Simulation summary

Task: estimate the PBEsol result for the (001) surface of MoSi2-type Au2Al [I4/mmm] (8.7 Å film).
Answer: workfunction 4.81 eV

Q: What does LDA give for a (100)-oriented surface of PtCuAl4 [I422, #97] (9.1 Å film)?
A: The average nearest-neighbour interatomic distance is 2.473 Å, the geometric slab thickness excluding atomic radii is 7.519 Å and the closest atom–atom distance is 2.446 Å.

Task: estimate the HSEsol result for a (001) film of AlTaO4 (about 10 Å thick, with Se for the outermost O).
Answer: calculated energy band gap 1.89 eV

Q: What does SevenNet-l3i5 (machine-learned potential) give for a neutral Ge vacancy (site 3 of 3) in Ge3Si5 [P3m1] (32-atom cell, Ge-rich)?
A: The E_form is 2.48 eV.

Task: estimate the PET-OMat-S (machine-learned potential) result for antimony at the niobium position (Sb_Nb) in Hf2Ti2NbN5 [R3m, #160] (1 in 4).
Answer: substitution energy 5.34 eV

Task: estimate the PBE result for the (001) surface of In [Im-3m] (11.4 Å film) (remark: doubtful).
Answer: electronic density of states near the Fermi level (within about 0.2 eV) 0.539 states/eV per atom

Q: What does LDA give for MoRuCoPtSi8 [P2/m, #10]?
A: The mean nearest-neighbour (NN) distance of ruthenium for a coordination number of 8 is 2.412 Å and the mean nearest-neighbour (NN) distance of molybdenum for a coordination number of 8 is 2.513 Å.

Q: What does PBEsol give for a neutral zirconium-on-hafnium antisite defect (Zr_Hf) in ordered Hf0.5Zr0.5N [P-6m2, #187] (36-atom cell)?
A: The electronic density of states near the Fermi level (within about 0.4 eV) is 0.249 states/eV per atom.

Task: estimate the PBEsol result for the (001) surface of PtPb4 [Ccce] (6.7 Å film).
Answer: electronic density of states near the Fermi level (within about 0.2 eV) 0.593 states/eV per atom

Q: What does PBEsol give for arsenic at the sulfur position (As_S) (site 1 of 3) in ordered CdS0.5Se0.5 [P1, #1] (1 in 6) (remark: doubtful)?
A: The total spin moment per cell is 0.441 Bohr magnetons and the highest spin moment of any atom is 0.093 Bohr magnetons.

Task: estimate the PBE result for ordered Ga1.5Al0.5BP3 [Cm, #8].
Answer: heat of formation -0.28 eV per atom

Task: estimate the PET-OMAD-S (machine-learned potential) result for MgZn5S3Te3 [P31m].
Answer: shear sound speed (polycrystalline) 2.154 km s⁻¹ and elastic Debye temperature θ_D 248.6 K

Q: What does PBE+D3 give for a (11-20)-oriented surface of Ga2AlP3 [P3m1, #156] (7.7 Å film)?
A: The calculated energy band gap is 1.31 eV.

Q: What does PBEsol give for a (001)-oriented surface of perovskite barium zirconium sulfide (13.9 Å film)?
A: The surface energy γ is 0.60 J/m2.

Q: What does PBEsol give for a 2D slab of ordered Mg0.5Zn0.5Cl2?
A: The unit cell dimension a is 3.570 Å, the b is 6.179 Å, the average nearest-neighbour interatomic distance is 2.461 Å, the thickness d from the bottommost to the topmost atom is 2.748 Å and the mean nearest-neighbour (NN) distance of chlorine for a coordination number of 3 is 2.473 Å.

Q: What does LDA give for arsenic at the silicon position (As_Si) in fluorite-type cobalt disilicide (1 in 16)?
A: The electronic density of states near the Fermi level (within about 0.4 eV) is 0.305 states/eV per atom.